tetragonal Ag4SrCu2O8 (I4/mmm, #139) / DFT (r2SCAN) (remark: the magnetic order is undecided) / net magnetization 0.1 μB/atom
trigonal ScSI (P3m1, #156) / r²SCAN+D4 / net magnetization 0.0 μB/atom
tetragonal Hf4NiPd (P4/nbm, #125) / DFT (PBE) / net magnetization 0.0 μB/atom
Rb3BAs2 (C2/c) / HSEsol / net magnetization 0.0 μB/atom
half-Heusler ScPtSb / r²SCAN+rVV10 / net magnetization 0.0 μB/atom
tetragonal PdPtCuGa (I-4m2, #119) / DFT (r2SCAN) / net magnetization 0.0 μB/atom
Ho3Mg3PdIn2H (Amm2) / DFT (r2SCAN) (remark: 4f moments left out) / net magnetization 0.0 μB/atom
triclinic Ba2H3PO4(HPO3)2 (P1, #1) / DFT (r2SCAN) / net magnetization 0.0 μB/atom
LaMnNi2 (Fm-3m) / DFT (r2SCAN) / net magnetization 1.2 μB/atom
tetragonal Ba2BiTe (I41/amd, #141) / r²SCAN+rVV10 / net magnetization 0.0 μB/atom
CaHgZrF6 (F-43m) / DFT (r2SCAN) / net magnetization 0.0 μB/atom
VOF (Pmn21) / r²SCANh / net magnetization 0.7 μB/atom
orthorhombic Rb2GaAlH4 (Pmma, #51) / DFT (r2SCAN) / net magnetization 0.0 μB/atom
triclinic BiAlSiO5 (P-1, #2) / DFT (PBE) / net magnetization 0.0 μB/atom
orthorhombic PtSnSe (Pca21, #29) / DFT (r2SCAN) / net magnetization 0.0 μB/atom
monoclinic CoMnF4 (Pm, #6) / r²SCAN+U / net magnetization 0.1 μB/atom